DFT results

According to DFT-PBE, 2H-SiC (P63mc) (+3% biaxial strain in the (0001) plane, other dimensions held) has a mean distance to the nearest neighbour of 1.919 Å, a shortest distance from Si to its first shell of neighbours of 1.919 Å and a longest distance from Si to its first shell of neighbours of 1.939 Å.
According to DFT-PBE, a 2D sheet of S2Sb2Se has a mean distance to the nearest neighbour of 2.503 Å, a height between the outermost atoms of 3.174 Å, a lattice constant a of 4.542 Å, a lattice constant b of 13.17 Å and a mean distance from the Sb site to its 3 nearest neighbours of 2.535 Å.
According to DFT-PBE, AlAsInSb (Pmm2) (at the lattice parameters of InGaSbAs) has a mean distance to the nearest neighbour of 2.623 Å and a mean distance from the Al site to its 4 nearest neighbours of 2.619 Å.
According to DFT-PBEsol, CdCoO2 (P-4m2) (+1% uniaxial strain along [110], other dimensions held) has a mean distance to the nearest neighbour of 2.005 Å, a shortest distance from Cd to its first shell of neighbours of 2.218 Å and a longest distance from Cd to its first shell of neighbours of 2.218 Å.
According to DFT-PBE, Ni (Fm-3m) (+1.5% shear strain between [110] and [001]) has a mean distance to the nearest neighbour of 2.473 Å, a shortest distance from Ni to its first shell of neighbours of 2.473 Å and a longest distance from Ni to its first shell of neighbours of 2.500 Å.
According to DFT-PBE, BiPb (C2/m) (under biaxial strain of +1.6% in the (001) plane, other dimensions fixed) has a mean distance to the nearest neighbour of 3.217 Å, a shortest distance from Pb to its first shell of neighbours of 3.166 Å and a longest distance from Pb to its first shell of neighbours of 3.498 Å.
According to DFT-PBEsol, CN5Ti6 (P2/m) (under biaxial strain of +2.4% in the (001) plane, other dimensions fixed) has a mean distance to the nearest neighbour of 2.134 Å, a shortest distance from N to its first shell of neighbours of 2.131 Å and a longest distance from N to its first shell of neighbours of 2.169 Å.
At the DFT-PBE level, RhSn (P63/mmc) (at the lattice parameters of PtSn) shows a mean distance to the nearest neighbour of 2.768 Å and a mean distance from the Rh site to its 8 nearest neighbours of 2.774 Å.
At the DFT-PBE level, AlIn2N4Sc (Cm) (at the lattice parameters of In2GaAlN4) shows a mean distance to the nearest neighbour of 1.992 Å and a mean distance from the Sc site to its 4 nearest neighbours of 2.083 Å.
According to DFT (LDA), PtNi3GeSi3 (Pm) (+4.5% shear strain between [010] and [100]) has a mean distance to the nearest neighbour of 2.294 Å, a shortest distance from Pt to its first shell of neighbours of 2.353 Å and a longest distance from Pt to its first shell of neighbours of 2.784 Å.
According to PBE+D3(BJ), CaNS3 (R-3) (at the lattice parameters of CaNSe3) has a mean distance to the nearest neighbour of 1.960 Å and a mean distance from the S site to its first shell of neighbours of 1.734 Å.
According to DFT-PBEsol, BaO6SrZr2 (Imm2) (at the lattice parameters of BaSrTi2O6) has a mean distance to the nearest neighbour of 2.082 Å and a mean distance from the Zr site to its 6 nearest neighbours of 2.009 Å.
According to DFT-PBEsol, a sheet of TiReS4 has a mean distance to the nearest neighbour of 2.371 Å, a height between the outermost atoms of 3.076 Å, a lattice constant a of 3.157 Å, a lattice constant b of 5.555 Å and a mean distance from the Ti site to its 6 nearest neighbours of 2.401 Å.
At the DFT-PBEsol level, BaPbS4Sn2 (C2/m) (under biaxial strain of +1.5% in the (010) plane, other dimensions fixed) shows a mean distance to the nearest neighbour of 2.852 Å, a shortest distance from Pb to its first shell of neighbours of 2.961 Å and a longest distance from Pb to its first shell of neighbours of 2.996 Å.
At the DFT-PBE level, C2SiTa (P63mc) (at the lattice parameters of TiSiC2) shows a mean distance to the nearest neighbour of 1.930 Å and a mean distance from the Ta site to its 4 nearest neighbours of 2.049 Å.
At the PBE+D3(BJ) level, Cl4I4SbV (Pmmm) ([100]–[001] shear strain: +1.5%) shows a mean distance to the nearest neighbour of 2.557 Å, a shortest distance from I to its first shell of neighbours of 2.744 Å and a longest distance from I to its first shell of neighbours of 2.973 Å.